Calculated properties

Task: estimate the r²SCAN result for Ga₅NP₃As (No. 160).
Answer: lowest zone-center optical phonon frequency (negative if imaginary) 53.99 cm-1

Task: estimate the rVV10 result for GeSb₂Se₄ (No. 166) (-0.75% uniaxial strain along [0001]).
Answer: lowest zone-center optical phonon frequency (negative if imaginary) -26.21 cm-1

Task: estimate the PBEsol result for W₅Mo₄ (No. 139) (-1% biaxial strain in the (100) plane).
Answer: lowest zone-center optical phonon frequency (negative if imaginary) 121.9 cm-1

Q: What does r²SCAN give for Zn₄SeTe₃ (No. 123)?
A: The lowest zone-center optical phonon frequency (negative if imaginary) is -84.59 cm-1.

Task: estimate the SevenNet-l3i5 (machine-learned potential) result for Rb₂LaBiS₄ (No. 10).
Answer: lowest zone-center optical phonon frequency (negative if imaginary) 18.73 cm-1

Task: estimate the PBEsol result for Y2NiZnSi2 (Pmm2).
Answer: lowest zone-center optical phonon frequency (negative if imaginary) 110.2 cm-1

Q: What does PET-OMat-S (machine-learned potential) give for CuZnBi (No. 216)?
A: The lowest zone-center optical phonon frequency (negative if imaginary) is 86.71 cm-1.

Task: estimate the PBEsol result for PtCoZnGa (No. 216) (remark: not the ground state).
Answer: lowest zone-center optical phonon frequency (negative if imaginary) 145.7 cm-1

Q: What does r²SCAN give for NbCo₂Cu (No. 225) (+0.75% biaxial strain in the (001) plane)?
A: The lowest zone-center optical phonon frequency (negative if imaginary) is 209.1 cm-1.

Q: What does rVV10 give for BrCl (No. 63) (+1% biaxial strain in the (100) plane) (remark: doubtful: it relaxed to a cell whose proportions differ from the given one's by over 8%)?
A: The lowest zone-center optical phonon frequency (negative if imaginary) is 45.94 cm-1.

Q: What does r²SCAN give for TiIn₃N₄ (No. 6)?
A: The lowest zone-center optical phonon frequency (negative if imaginary) is 81.75 cm-1.

Task: estimate the PET-MAD-S 1.6 (machine-learned potential) result for YNbGa (No. 129).
Answer: lowest zone-center optical phonon frequency (negative if imaginary) 93.08 cm-1